Task: estimate the G0W0@r2SCAN result for SrRh2Al10 (space group Cmcm, #63).
Answer: G0W0 electron lifetime at 2 eV 13.4 fs, inelastic mean free path (IMFP) of 2 eV electrons from G₀W₀ 6.1 nm, inelastic mean free path (IMFP) of 5 eV electrons from G₀W₀ 1.3 nm, quasihole lifetime at 2 eV from one-shot GW 15.0 fs and hole IMFP at 2 eV (G0W0) 5.15 nm

Task: estimate the r2SCAN result for Sc2TeO6 (space group P2_12_12_1, #19).
Answer: magnetization M 0.00 μ_B/atom

Task: estimate the r2SCAN with independent particles and HSE06's gap, at long wavelengths result for KLaW2O8 (space group C2/m).
Answer: IPA birefringence Δn(0) in the static limit 0.027 and static refractive index in the independent-particle approximation 2.00

Task: estimate the Boltzmann equation in r2SCAN result for Sc2InO (space group P6_3/mmc, #194) (temperature: 300) (remark: without scattering by electrons; metallic, and in good metals electrons carry most of the heat; the lattice part leaves out scattering by electrons, so may be too high).
Answer: Tr(κL)/3 at 300 K from DFT (r2SCAN) and the Boltzmann transport equation 9.96 W m-1 K-1, smallest principal value of the lattice thermal conductivity tensor at 300 K calculated with the r²SCAN functional 7.30 W m-1 K-1 and max/min LTC anisotropy at 300 K (DFT-r2SCAN + BTE) 1.55